{"compound": "hydroxylated bixbyite In2O3 (111) slab, 3.4 bridging OH per nm², 3.4 OH per nm² replaced by Cl", "system": "surface area of 1.78 nm² per cell", "method": "rev-vdW-DF2//r²SCAN+rVV10", "vacuum level shift relative to the unmodified surface, referenced to the electrostatic potential deep in the slab [eV]": 1.64}
{"compound": "a-GaZnO (Ga:Zn = 1:1)", "system": "O atom (neighbours Ga at 1.85 Å (which has 4 O), Ga at 1.92 Å (4 O), Ga at 2.01 Å (5 O), Zn at 2.22 Å (4 O); 2.58 Å from the defect) at an O vacancy (charge +2; the missing O was bonded to 1 Ga and 3 Zn; nearest metals Ga at 2.1 Å, Zn at 2.2 Å, Zn at 2.2 Å, Zn at 2.2 Å and Ga at 3.0 Å)", "method": "LAK ΔSCF on r²SCAN geometries", "remark": "not checked against measurements; a learned potential made the glass; includes a lasting rearrangement of the glass; without the cell's charged background, about 0.2 eV higher per unit of positive charge", "O 1s core-level binding energy shift relative to the O average in the defect-free film [eV]": 0.71}
{"compound": "thermal ALD of Rh on Rh(111) from Rh(acac)3, then CH3CH2I, then H2", "system": "doses: 10 Pa for 2 s then 100 Pa for 10 s then 100 Pa for 10 s, with 5 s purges, acac: acetylacetonate", "method": "a mean-field microkinetic model on r²SCAN+rVV10//rev-vdW-DF2 (worse than guessing on published processes)", "remark": "this model missed its lab check; the model has no sink for the precursor's carbon, so any that stays limits growth; the slab's lower magnetic state isn't used; self-limited growth", "net Rh growth per cycle at 300 °C [atoms/nm²]": 0.88, "net Rh growth per cycle at 400 °C [atoms/nm²]": 0.81}
{"compound": "aqueous cleavage of the Si-O bond of Si(OH)2-O in the ring Si(OH)2O(SiH2O)2 (a cluster model of strained SiO2) by water", "system": "3 additional explicit water molecules, pure water, associative mechanism", "method": "PBE0-D3(BJ)/SMD//B3LYP-D4", "remark": "this method missed its lab check", "largest free energy barrier at 25 °C measured from the reactants or any preceding minimum [kJ mol⁻¹]": 76.6, "per-bond log10 TST rate (rate in s⁻¹) in water alone at T = 25 °C": -0.6}
{"compound": "TaBe3", "space_group": "R-3m", "system": "r2SCAN structure", "method": "PBEsol", "product of bulk resistivity and electron mean free path for current along a, with constant mean free path [×10⁻¹⁶ Ω m²]": 17.5, "(ρ₀λ)_c, constant mean free path [×10⁻¹⁶ Ω m²]": 21.3, "ρ×λ figure of merit (constant mean free path, from the isotropic average of the conductivity tensor) [×10⁻¹⁶ Ω m²]": 18.7}
{"compound": "boron nitride", "space_group": "F-43m", "system": "substitutional C on the B site, charge 0, spin 1/2, about C3v symmetry, nucleus: N with 4 B at 1.55 to 1.57 Å, 2.95 Å from the atom with the most spin, mean of 3 alike", "method": "HSE06", "remark": "this charge is never the stable one", "¹⁴N isotropic hyperfine coupling constant [MHz]": 2.92, "axial part b of the ¹⁴N hyperfine interaction (A∥ = a_iso + 2b) [MHz]": 0.15, "¹⁴N quadrupole coupling constant e²qQ/h [MHz]": 0.08, "Voronoi atomic spin population ρ [electrons]": 0.001, "integrated s spin density inside the atomic PAW sphere [electrons]": 0.001}
{"compound": "amorphous SiOCN (hydrogen content 11 at.%, cell composition Si40O40N18C10H14)", "system": "reaction Si-C + NH3 → Si-NH2 + H-C of one molecule with one Si-C bond, at one 1.89 Å bond picked for a low transition state, with the attacked Si bonded to 2 O, 1 N and 1 C, and the leaving C to 2 H and 2 Si at angles of 101°, 111° and 118° to the bond", "method": "rev-vdW-DF2 on r²SCAN+rVV10 geometries", "remark": "the same calculation in r2SCAN+rVV10 missed its lab check on reaction energies; the glass is a bond-switching model", "overall reaction energy from the free gas molecule and guest-free glass to the product (negative if downhill) [eV]": -0.81}
{"compound": "clean Si(001)-(2×1) surface", "system": "reaction PH3(g) → PH2* + H* (dissociative adsorption; PH2 goes to the Si atom and H to the Ge atom) at neighbouring atoms of two dimers in one row (bare Si and bare Ge), A = 2.36 nm² per surface cell", "method": "r²SCAN+rVV10", "remark": "a state with two lone dangling bonds may have a lower, spin-polarized form", "new P-Si bond length in the product [Å]": 2.27, "new H-Ge bond length in the product [Å]": 1.53}
{"compound": "Te-doped m-Hf0.5Zr0.5O2 (P21/c), 12.5 cat% Te", "system": "stress-free, Hf14Zr14Te4O64 SQS supercell, one configuration", "method": "PBEsol", "remark": "not checked against measurements", "mean electronic dielectric constant": 5.44}
{"compound": "single N-for-O substitution in amorphous-phase InGaZnO4", "system": "first shell of the O site before the defect is introduced: Zn at 1.91 Å, In at 2.16, 2.16 and 2.29 Å", "method": "HSE06 (relaxed in HSE06)", "remark": "a learned potential made the glass; not checked against measurements, and a related check on crystals missed; the RPA puts such levels lower in energy; one site in one model", "(+/−) CTL below the CBM [eV]": 1.19}
{"compound": "gaseous C7H4F3 (SMILES FC(F)(F)c1[c]cccc1)", "method": "ωB97M-V//ωB97X-D3(BJ)", "remark": "not checked against measurements", "electron affinity (adiabatic) [eV]": 1.80}
{"compound": "gas-phase reaction InMe2(NEtMe) → InHMe2 + MeN=CHMe", "method": "CCSD(T)//PBE0-D3(BJ)", "remark": "not checked against measurements", "ΔH‡_298K for a single step [kJ mol⁻¹]": 132.5}
{"compound": "vacant O site near the boundary between non-crystalline HfO2 and non-crystalline Al2O3", "system": "0.9 Å into the amorphous Al2O3 from interface 1, total charge +2, reaction: H in the O vacancy + H on a nearby anion → the vacancy + H2", "method": "HISS + transition-state theory with a kT/h prefactor", "remark": "one path at one site in one model; not checked against measurements", "log10 k_−1 (k_−1 in s⁻¹, reverse step, ZPE-corrected) at 125 °C": -16.2, "log10 k_−1 (k_−1 in s⁻¹, reverse step, ZPE-corrected) at 400 °C": -4.1}
{"compound": "CH3CHCHC(ads) → CH3CCHC(ads) + H(ads) on IrAl(110) with mixed Al/Ir termination", "method": "rev-vdW-DF2", "length of the breaking C-H bond in the transition state [Å]": 1.54, "magnitude of the imaginary frequency at the transition state in the rigid-slab approximation [cm-1]": 848, "net Bader charge of the adsorbate at the transition state [e]": -1.30, "zero-point energy contribution to the forward activation barrier [eV]": -0.17}
{"compound": "α-cristobalite SiO2(101) with 4.9 single Si-OH groups per nm²", "system": "reaction O-AlEt2* + H2O + H2O → O-AlEt(OH)* + C2H6 + H2O (co-reactant's ligand exchange; following O-H* + AlEt3 → O-AlEt2* + C2H6; the grafted Al is bonded to one O and one OH of the surface), A = 1.63 nm² per surface cell", "method": "ωB97M-V//r²SCAN+rVV10", "remark": "r2SCAN+rVV10 missed its lab check on barriers", "activation barrier relative to the adsorbed state [eV]": 0.83, "relative energy of the transition state (zero = separated reactants) [eV]": -0.58, "reverse barrier from the adsorbed products [eV]": 2.46, "overall activation energy, largest rise from any state to a later one, with desorption included [eV]": 1.18}
{"compound": "In-Ga-Zn oxide (amorphous, 2:1:1 metal atomic ratio)", "system": "O atom (bonded to 2 In and 1 Zn; 3.04 Å from the defect) at an O vacancy holding two H (charge +2; as one H on metal and a hydroxyl; the missing O was bonded to 2 Ga and 1 Zn; nearest metals Ga at 1.8 Å, Ga at 1.9 Å, Zn at 2.1 Å, Ga at 2.5 Å and Ga at 3.7 Å)", "method": "r²SCAN", "remark": "not checked against measurements; a learned potential made the glass; without the cell's charged background, about 0.2 eV higher per unit of positive charge; with the core hole its sign may differ", "initial-state contribution to the O 1s binding energy shift from the average over O atoms in the defect-free film [eV]": -0.07, "O 1s binding energy shift in the initial-state approximation, relative to the same atom without the defect [eV]": 0.37}
{"compound": "gas-phase dissociation Ru(C6H6)(chd) → Ru(C6H6) + chd", "system": "chd: 1,3-cyclohexadiene", "method": "B2GP-PLYP-D3(BJ)//ωB97X-D3(BJ)", "remark": "not checked against measurements", "D_0 [eV]": 4.02}
{"compound": "gaseous SiBrI3", "system": "10 Pa in 100 Pa of N2", "method": "unimolecular rate theory on ωB97M(2)//PBE0-D3(BJ)", "remark": "the same calculation in ωB97M-V missed its lab check on main-group rates", "log10 of an upper bound on the total one-step unimolecular decomposition rate in s⁻¹ at 100 °C": -22.4, "log10 of an upper bound on the total one-step unimolecular decomposition rate in s⁻¹ at 200 °C": -14.7, "log10 of an upper bound on the total one-step unimolecular decomposition rate in s⁻¹ at 300 °C": -9.8, "log10 of an upper bound on the total one-step unimolecular decomposition rate in s⁻¹ at 400 °C": -6.5, "temperature where the upper bound to the summed rate of one-step unimolecular decomposition pathways equals 0.01 s⁻¹ [°C]": 620}
{"compound": "gas-phase reaction GeF4 → GeF3 + F", "method": "PBE0-D3(BJ)", "bond dissociation enthalpy (BDE) at 298 K [kJ mol⁻¹]": 498.4, "entropy of reaction at 298 K and 1 bar [J/(mol K)]": 156}
{"compound": "gaseous SiH2(OMe2)", "system": "name: (dimethyl ether)dihydridosilicon", "method": "ωB97M-V//ωB97X-D3(BJ)", "Si 3p AO contribution to the ionized MO (vertical ionization) [%]": 62, "Si 3s AO contribution to the ionized MO (vertical ionization) [%]": 23, "H 1s AO contribution to the ionized MO (vertical ionization) [%]": 11, "r_rms of the orbital vacated on vertical ionisation [Å]": 1.6}
{"compound": "amorphous In-Ga-Zn oxide (In:Ga:Zn = 1:1:2)", "system": "18 Ga atoms, defect-free, quenched sample 6", "method": "r²SCAN with semicore states", "remark": "such values missed their lab check; a learned potential made the glass", "avg. ⁷¹Ga QCC magnitude (C_Q, all sites) [MHz]": 17.7, "average absolute ⁷¹Ga NQCC (C_Q) across the 16 sites bonded to 4 O atoms [MHz]": 18.3}
{"compound": "the gas-phase dissociation SeHEt → SeH + C2H5", "method": "r²SCAN-D4//ωB97X-D3(BJ)", "remark": "not checked against measurements", "D_0 [eV]": 2.43}
{"compound": "the reaction Ti(C2H5)Br3* → Ti(C2H4)Br3* + H* on Al-terminated γ-TiAl(110)", "method": "harmonic transition-state theory on r²SCAN+rVV10//rev-vdW-DF2", "remark": "the same calculation in rev-vdW-DF2 missed its lab check on barriers; the slab's lower magnetic state isn't used; further bonds break past the saddle", "lg(k_fwd/s⁻¹) at 200 °C": 3.7, "lg(k_fwd/s⁻¹) at 300 °C": 5.3, "lg(k_fwd/s⁻¹) at 400 °C": 6.5, "log₁₀(k_−1/s⁻¹), reverse step, per site with θ = 1 for each reacting adsorbate, T = 300 °C": 5.2}
{"compound": "wurtzite aluminium nitride", "space_group": "P6_3mc", "system": "Cr at an interstitial site", "method": "DD-RSH-CAM", "remark": "a lower state may be missing; less sure for a partly filled d or f shell; this method missed its lab check", "(0/2−) CTL above the VBM [eV]": 5.94, "(0/2−) CTL below the CBM [eV]": 0.46}
{"compound": "AlCl + I⁻ channel of DEA to gaseous AlClI", "method": "PBE0-D3(BJ)//ωB97X-D3(BJ)", "remark": "not checked against measurements", "thermodynamic threshold energy at 0 K [eV]": -1.21}
{"compound": "wurtzite zinc(II) oxide", "system": "substitutional N on the O site, charge state -1, free-carrier scattering neglected, defect concentration 1 × 10²⁰ cm⁻³, directionally averaged", "method": "HSE06 (partly with r²SCAN force constants) + T-matrix and Boltzmann transport", "remark": "the same calculation in r2SCAN missed its lab check on dopants that give free carriers; the defect's scattering is probably a little low", "LTC at 300 K with the defect modelled solely by changes in interatomic force constants [W/(m·K)]": 51.0}
{"compound": "In-Ga-Zn oxide (amorphous, 4:1:1 metal atomic ratio)", "system": "O atom (bonded to 3 In and 1 Ga at 2.09 to 2.30 Å), defect-free, melt-quenched sample 1", "method": "r²SCAN with semicore states", "remark": "such values missed their lab check; a learned potential made the glass; the sign means little, as η is near 1", "¹⁷O quadrupolar coupling constant C_Q [MHz]": 3.48}
{"compound": "copper", "space_group": "Fm-3m", "system": "unsupported (111) film with a thickness of 4.95 nm, made, 24-atomic-layer-thick film", "method": "RPBE on rescaled r²SCAN geometries", "remark": "this method missed its lab check on elements' work functions", "workfunction ϕ [eV]": 4.57}
{"compound": "amorphous In-Zn oxide (In:Zn = 1:1)", "system": "In atom (neighbours O at 2.13, 2.14, 2.15, 2.21, 2.23 and 2.40 Å; nearest metal Zn at 3.01 Å; 3.5 Å from the defect) at an O vacancy (charge +1; the missing O was bonded to 3 In; nearest metals In at 1.9 Å, In at 2.1 Å, In at 2.7 Å, Zn at 3.0 Å and Zn at 3.3 Å)", "method": "HSE06 on r²SCAN geometries", "remark": "a learned potential made the glass; this form is never the stable one in HSE06", "local s spin magnetization inside the PAW sphere [electrons]": -0.001, "p spin population ρp inside the atom's PAW sphere [electrons]": -0.001, "local d spin magnetization in the PAW sphere [electrons]": 0.000}
{"compound": "reaction Ru(dmbd)(CO)3(g) → Ru(s) + dmbd(g) + 3 CO(g)", "system": "dmbd: 2,3-dimethylbutadiene", "method": "CCSD(T) with measured sublimation enthalpies", "ΔHr at 298 K [eV]": 1.86}
{"compound": "C54 TiSi2", "space_group": "Fddd", "system": "averaged over orientations, single crystal with fully diffuse surfaces, with a the shortest axis and c the longest", "method": "PBEsol + a Boltzmann size-effect model", "remark": "not checked against measurements; its bulk resistivity comes from a calculation that missed its lab check", "295 K resistivity of a square nanowire, 5 nm × 5 nm cross-section [μΩ·cm]": 35.4, "295 K resistivity of a square nanowire, 10 nm × 10 nm cross-section [μΩ·cm]": 22.9, "295 K resistivity of a square nanowire, 20 nm × 20 nm cross-section [μΩ·cm]": 16.6, "295 K resistivity of a square nanowire, 50 nm × 50 nm cross-section [μΩ·cm]": 12.9}
{"compound": "(0001) face of 4H-SiC with one hydrogen atom bonded to every surface silicon atom", "system": "etch step (*C)3SiH + HF(g) → (*C)3SiF + H2(g) (HF replacing H), simulation cell of 0.98 nm²", "method": "rev-vdW-DF2//r²SCAN+rVV10", "remark": "not checked against measurements; on the hexagonally stacked one of this polytype's two terraces", "adsorption energy of the pre-reaction complex (negative if exothermic) [eV]": -0.11, "relative energy of the separated products (separated reactants = 0) [eV]": -1.28, "final-state energy relative to the separated reactants (products still adsorbed) [eV]": -1.32, "desorption energy of the gas-phase product [eV]": 0.04}